{"formula": "CH3CH2OH(ad) on an Ir(111) slab preloaded with 3.1 acac ligands per nm²", "case": "1.61 nm² cell, acac: acetylacetonate", "xc": "rev-vdW-DF2", "remark": "this method missed its lab check on clean surfaces; the layer has a lower arrangement that the search missed; the search may have missed a lower arrangement of the layer; the clean surface's cell may differ in width", "change in adsorption energy from the clean surface (positive if weaker) [eV]": 0.30}
{"formula": "the reaction HI* → H* + I* on Ni-terminated δ-Ni2Si(100) (axes b < a < c) precovered with 6.7 I per nm²", "case": "1.05 nm² cell", "xc": "harmonic transition-state theory on rev-vdW-DF2", "remark": "this method missed its lab check on clean surfaces' barriers; the barrier may be too high, as the path starts above the reactants' lowest state; the saddle is mainly another motion than the bond's breaking", "log10 of the forward rate constant in s⁻¹ (200 °C)": 10.1, "log10 of the forward rate constant in s⁻¹ (300 °C)": 10.6, "log10 of the forward rate constant in s⁻¹ (400 °C)": 10.9, "log10 of the backward rate constant in s⁻¹ (300 °C, per site at unit coverages)": 5.0}
{"formula": "surface reaction Zn(C2H5)2(ads) + WOF4(ads) → Zn(C2H5)2F(ads) + WOF3(ads) on W(110)", "xc": "harmonic transition-state theory on r²SCAN+rVV10//rev-vdW-DF2", "remark": "the same calculation in rev-vdW-DF2 missed its lab check on barriers; only an estimate, as no saddle converged; further bonds break past the saddle", "log10 of the forward rate constant in s⁻¹ (200 °C, per site at unit coverages)": -11.8, "log10 of the forward rate constant in s⁻¹ (300 °C, per site at unit coverages)": -7.5, "log10 of the forward rate constant in s⁻¹ (400 °C, per site at unit coverages)": -4.4}
{"formula": "Ni atom dissolved interstitially in amorphous SiOCN with 11% H content", "case": "charge state -1, EF at midgap, averaged over the lowest-energy site of each cell", "xc": "DD-PBE0 on r²SCAN geometries", "remark": "not checked against measurements; the glass is a bond-switching model; this method may prefer other sites", "solution energy (against a free Ni atom) [eV]": -0.47}
{"formula": "single C atom inserted into amorphous Ta4N", "case": "averaged over structural models, ZPE neglected", "xc": "PBEsol on rescaled r²SCAN geometries", "remark": "not checked against measurements; a cell of the glass isn't fully settled; a most stable site has a host atom moved to another place, and a lower one may have been missed; the glass itself settled at a site, which makes this unsure; a learned potential made the glass", "solution energy at the most stable site (per atom, from diamond) [eV]": -1.60}
{"formula": "amorphous gallium zinc oxide with an atomic Ga:Zn ratio of 1:1", "case": "Zn atom (bonded to 4 O; 3.59 Å from the defect) at an O vacancy holding one H (charge +1; as H on metal; the missing O was bonded to 2 Ga and 1 Zn; nearest metals Ga at 1.8 Å, Zn at 2.0 Å, Ga at 3.1 Å, Ga at 3.5 Å and Zn at 3.6 Å)", "xc": "LAK on r²SCAN geometries", "remark": "such values missed their lab check; a learned potential made the glass", "quadrupole coupling C_Q of ⁶⁷Zn [MHz]": 22.9}
{"formula": "amorphous Ga-Zn oxide (Ga:Zn = 2:1)", "case": "O atom (bonded to 3 Ga; 3.14 Å from the defect) at interstitial H (charge +1; as a hydroxyl; nearest metals Ga at 2.3 Å, Zn at 2.4 Å, Ga at 2.5 Å, Ga at 2.5 Å and Zn at 2.6 Å)", "xc": "r²SCAN", "remark": "such values missed their lab check; a learned potential made the glass", "quadrupole coupling C_Q of ¹⁷O [MHz]": 5.49, "field-gradient asymmetry η": 0.27}
{"formula": "one N2 molecule on free-standing monolayer h-BN with a four-atom pore (one N and its three nearest neighbours) whose 6 edge atoms are each terminated by one H", "xc": "HSE06-D3(BJ) on r²SCAN+rVV10 geometries", "remark": "r2SCAN+rVV10 missed its lab check on the few such cases measured; partly strain, at r2SCAN+rVV10's lattice constant", "energy relative to the free gas (at the transition state for passing through) [eV]": 1.50, "barrier to pass through the sheet from its physisorption well [eV]": 1.66}
{"formula": "ordered Hf0.5Zr0.5O2", "sg": "Pc", "case": "N_O-Al_Hf, polar orthorhombic phase, Hf and Zr in alternate (001) planes, charge +1, spin 1/2, on the O site with 2 Hf and 1 Zr at a mean 2.11 Å, about C1 symmetry, nucleus: O with 2 Zr at 2.03 to 2.15 Å and 1 Hf at 2.09 Å, 2.61 Å from the atom with the most spin", "xc": "r²SCAN on HSE06 geometries", "remark": "in a test radical the isotropic part was over 25% off the all-electron value", "isotropic ¹⁷O hyperfine coupling a [MHz]": -11.1, "axial ¹⁷O hyperfine coupling b (A∥ = a + 2b) [MHz]": -5.60}
{"formula": "ZnO", "case": "Li_Zn-Ag_Zn, charge 0, spin 1, about Cs symmetry, nucleus: O with 3 Zn at 1.95 to 1.99 Å and 1 Ag at 2.12 Å, 2.12 Å from the atom with the most spin, mean of 2 alike", "xc": "PBEsol on HSE06 geometries", "isotropic ¹⁷O hyperfine coupling a [MHz]": -5.71, "axial ¹⁷O hyperfine coupling b (A∥ = a + 2b) [MHz]": -7.79, "quadrupole coupling eQVzz/h of ¹⁷O [MHz]": -1.16, "net spin on the atom (in its Voronoi cell) [electrons]": 0.147}
{"formula": "a 6-layer stack of WSe2 in AbA CaC BcB CaC AbA BcB stacking", "case": "sites lettered from the bottom, anions in capitals", "xc": "r²SCAN+rVV10", "spacing between the facing atomic planes of layers 1 and 2 (from the bottom) [Å]": 3.271, "spacing between the facing atomic planes of layers 2 and 3 (from the bottom) [Å]": 3.263, "spacing between the facing atomic planes of layers 3 and 4 (from the bottom) [Å]": 3.263, "spacing between the facing atomic planes of layers 4 and 5 (from the bottom) [Å]": 3.264, "spacing between the facing atomic planes of layers 5 and 6 (from the bottom) [Å]": 3.273}
{"formula": "amorphous InGaZnO4 with 6.9 OH per nm²", "case": "surface O atom (bonded to Ga and In, and to Ta of the adsorbate; 0.4 Å below the adsorbate-free surface's top heavy atom) beside the adsorbed product of the step O-Ta(NtBu)(NEt2)2* + H2O → O-Ta(NtBu)(NEt2)(OH)* + HNEt2 (earlier: Ta(NtBu)(NEt2)3 binds at O-H and loses NEt2 as HNEt2), coverage 0.86 per nm²", "xc": "r²SCAN+rVV10", "remark": "one small patch, and a learned potential made the glass; the surface is metastable, as it has a lower form; the product may have lower forms", "bond length O-Ga [Å]": 1.90, "bond length O-In [Å]": 2.04, "bond length O-Ta (to the adsorbate) [Å]": 2.07}
{"formula": "bare Cu(111)", "case": "one impact of a neutral 25 eV Xe atom, incident along the normal, on a line that passes 0.71 Å from Cu at the top and 1.90 Å from Cu at the top, slab at 0 K", "xc": "r²SCAN molecular dynamics", "remark": "not checked against measurements; a longer run might end differently; one trajectory, not a mean", "number of the slab's bonds left broken": 0.00}
{"formula": "reaction SiH3N(CH3)2* → N(CH3)2* + SiH3* on Si-terminated tetragonal MoSi2(112) precovered with 4.0 N(CH3)2 per nm²", "case": "supercell area of 1.24 nm²", "xc": "r²SCAN+rVV10//rev-vdW-DF2", "remark": "the same calculation in rev-vdW-DF2 missed its lab check on clean surfaces' barriers; the surface itself rearranges; DFT didn't follow the whole path; it binds differently on the clean surface", "energy of the transition state less that on the clean surface, both relative to the gas [eV]": 2.03}
{"formula": "MoCl4* → MoCl3* + Cl* on Mo(110) precovered with 3.6 C2H5/nm²", "case": "supercell area of 1.12 nm²", "xc": "harmonic transition-state theory on optB88-vdW//rev-vdW-DF2", "remark": "the same calculation in rev-vdW-DF2 missed its lab check on clean surfaces' barriers; it may split as it lands; may be too fast, as any rise to the separated fragments isn't counted; further bonds break past the saddle", "log10 of the forward rate constant in s⁻¹ (200 °C)": 12.1, "log10 of the forward rate constant in s⁻¹ (300 °C)": 12.3, "log10 of the forward rate constant in s⁻¹ (400 °C)": 12.4}
{"formula": "Al3YN4", "sg": "Cm", "case": "Ar_i, ordered alloy", "xc": "HSE", "remark": "the guest may have taken a host atom's site; this charge state isn't settled", "distance from the Ar atom to its nearest neighbour, Al (charge +3) [Å]": 2.73}